{"formula": "amorphous In-Ga-Zn-O (In:Ga:Zn = 5:1:3)", "case": "O atom (bonded to 1 In, 1 Ga and 2 Zn; 3.93 Å from the defect) at interstitial H (charge +1; as a hydroxyl; nearest metals Zn at 2.3 Å, Zn at 2.6 Å, In at 2.6 Å, In at 2.6 Å and Ga at 2.8 Å)", "xc": "HSE06 on r²SCAN geometries", "remark": "such values missed their lab check; a learned potential made the glass", "quadrupole coupling C_Q of ¹⁷O [MHz]": -2.71}
{"formula": "amorphous In-Ga-Zn-O (In:Ga:Zn = 3:1:1)", "case": "O atom (bonded to 2 In, 1 Ga and 1 Zn at 1.87 to 2.35 Å), pristine, quenched model 2", "xc": "r2SCAN", "remark": "such values missed their lab check; a learned potential made the glass", "quadrupole coupling C_Q of ¹⁷O [MHz]": 2.74, "field-gradient asymmetry η": 0.72}
{"formula": "melt-quenched amorphous InGaZnO4 (quench rate 3 K/ps)", "case": "O atom (bonded to 3 In and 1 Ga at 1.92 to 2.42 Å), pristine, quenched model 7", "xc": "r²SCAN with semicore states", "remark": "such values missed their lab check; a learned potential made the glass", "quadrupole coupling C_Q of ¹⁷O [MHz]": -2.89}
{"formula": "Ga-Zn-O in the amorphous phase (Ga:Zn at. ratio 1:1)", "case": "O atom (bonded to 1 Ga and 2 Zn at 1.86 to 1.93 Å), pristine, quenched model 2", "xc": "r²SCAN with semicore states", "remark": "such values missed their lab check; a learned potential made the glass", "quadrupole coupling C_Q of ¹⁷O [MHz]": 4.69}
{"formula": "amorphous In-Ga-Zn-O (In:Ga:Zn = 2:1:2)", "case": "O atom (bonded to 2 In, 1 Ga and 1 Zn; 2.76 Å from the defect) at an O vacancy holding one H (charge +1; as H on metal; the missing O was bonded to 3 In; nearest metals In at 2.1 Å, In at 2.1 Å, In at 2.6 Å, In at 3.3 Å and Zn at 3.5 Å)", "xc": "HSE06 on r²SCAN geometries", "remark": "such values missed their lab check; a learned potential made the glass; the sign means little, as η is near 1", "quadrupole coupling C_Q of ¹⁷O [MHz]": -3.56}
{"formula": "In-Ga-O in the amorphous phase (In:Ga at. ratio 3:1)", "case": "O atom (bonded to 2 In and 1 Ga; 3.46 Å from the defect) at an O vacancy (charge 0; the missing O was bonded to 1 In and 2 Ga; nearest metals Ga at 1.6 Å, Ga at 1.9 Å, In at 2.0 Å, Ga at 3.2 Å and In at 3.2 Å)", "xc": "LAK on r²SCAN geometries", "remark": "such values missed their lab check; a learned potential made the glass", "quadrupole coupling C_Q of ¹⁷O [MHz]": 4.41}
{"formula": "amorphous In-Zn oxide (In:Zn = 5:1)", "case": "O atom (bonded to 4 In at 2.09 to 2.40 Å) (the higher in coupling of 2 such), defect-free, quenched sample 2", "xc": "r²SCAN with semicore states", "remark": "such values missed their lab check; a learned potential made the glass", "quadrupole coupling C_Q of ¹⁷O [MHz]": 4.70}
{"formula": "amorphous In-Ga-Zn-O (In:Ga:Zn = 1:1:2)", "case": "O atom (bonded to 1 In, 1 Ga and 2 Zn; 3.70 Å from the defect) at interstitial H (charge +1; as a hydroxyl; nearest metals Ga at 2.4 Å, Zn at 2.6 Å, Zn at 2.8 Å, Ga at 2.8 Å and In at 3.0 Å)", "xc": "HSE06 on r²SCAN geometries", "remark": "such values missed their lab check; a learned potential made the glass", "quadrupole coupling C_Q of ¹⁷O [MHz]": 4.44}
{"formula": "amorphous In-Ga-Zn oxide (In:Ga:Zn = 3:2:1)", "case": "O atom (bonded to 3 In at 2.09 to 2.17 Å), defect-free, quenched sample 1", "xc": "HSE06 on r²SCAN geometries", "remark": "such values missed their lab check; a learned potential made the glass", "quadrupole coupling C_Q of ¹⁷O [MHz]": 3.71}
{"formula": "In-Zn-O in the amorphous phase (In:Zn at. ratio 2:1)", "case": "O atom (bonded to 3 In and 1 Zn; 3.23 Å from the defect) at an O vacancy holding two H (charge +2; as one H on metal and a hydroxyl; the missing O was bonded to 4 In; nearest metals In at 2.1 Å, In at 2.2 Å, In at 2.7 Å, In at 3.1 Å and In at 3.5 Å)", "xc": "LAK on r²SCAN geometries", "remark": "such values missed their lab check; a learned potential made the glass", "quadrupole coupling C_Q of ¹⁷O [MHz]": -0.91}
{"formula": "amorphous In-Ga-Zn oxide (In:Ga:Zn = 2:2:1)", "case": "O atom (bonded to 2 In, 1 Ga and 1 Zn; 3.23 Å from the defect) at interstitial H (charge -1; as a hydroxyl; nearest metals In at 2.5 Å, In at 2.7 Å, Ga at 2.8 Å, In at 2.8 Å and In at 2.9 Å)", "xc": "r2SCAN", "remark": "such values missed their lab check; a learned potential made the glass; metals trap two of the electrons, and in HSE06 such forms are almost never as stable as charge +1", "quadrupole coupling C_Q of ¹⁷O [MHz]": 2.57, "field-gradient asymmetry η": 0.61}
{"formula": "Ga2O3 in the amorphous state", "case": "O atom (bonded to 4 Ga at 1.91 to 2.24 Å), pristine, quenched model 4", "xc": "r²SCAN with semicore states", "remark": "such values missed their lab check; a learned potential made the glass", "quadrupole coupling C_Q of ¹⁷O [MHz]": 1.15}
{"formula": "amorphous Ga-Zn oxide (Ga:Zn = 5:1)", "case": "O atom (bonded to 2 Ga and 1 Zn; 3.61 Å from the defect) at an O vacancy (charge +2; the missing O was bonded to 2 Ga and 1 Zn; nearest metals Ga at 2.0 Å, Zn at 2.4 Å, Ga at 2.9 Å, Ga at 3.0 Å and Ga at 3.1 Å)", "xc": "LAK on r²SCAN geometries", "remark": "such values missed their lab check; a learned potential made the glass; includes a lasting rearrangement of the glass", "quadrupole coupling C_Q of ¹⁷O [MHz]": 4.98}
{"formula": "amorphous In-Ga-Zn oxide (In:Ga:Zn = 2:1:1)", "case": "O atom (bonded to 1 In, 1 Ga and 2 Zn at 1.92 to 2.26 Å), defect-free, quenched sample 3", "xc": "r²SCAN with semicore states", "remark": "such values missed their lab check; a learned potential made the glass", "quadrupole coupling C_Q of ¹⁷O [MHz]": 3.03}
{"formula": "amorphous In-Ga-Zn-O (In:Ga:Zn = 1:3:2)", "case": "O atom (bonded to 3 Ga; 2.79 Å from the defect) at an O vacancy holding one H (charge +1; as H on metal; the missing O was bonded to 1 In and 2 Ga; nearest metals Ga at 1.8 Å, In at 2.1 Å, Ga at 2.8 Å, Ga at 3.2 Å and Ga at 3.2 Å)", "xc": "LAK on r²SCAN geometries", "remark": "such values missed their lab check; a learned potential made the glass", "quadrupole coupling C_Q of ¹⁷O [MHz]": 4.76}
{"formula": "amorphous Ga-Zn oxide (Ga:Zn = 1:2)", "case": "O atom (bonded to 1 Ga and 2 Zn; to 1 Ga and 3 Zn without the defect; 3.48 Å from the defect) at an O vacancy (charge +2; the missing O was bonded to 1 Ga and 2 Zn; nearest metals Zn at 2.5 Å, Zn at 2.5 Å, Ga at 2.9 Å, Ga at 3.1 Å and Ga at 3.4 Å)", "xc": "r2SCAN", "remark": "such values missed their lab check; a learned potential made the glass; includes a lasting rearrangement of the glass", "quadrupole coupling C_Q of ¹⁷O [MHz]": 3.29, "field-gradient asymmetry η": 0.76}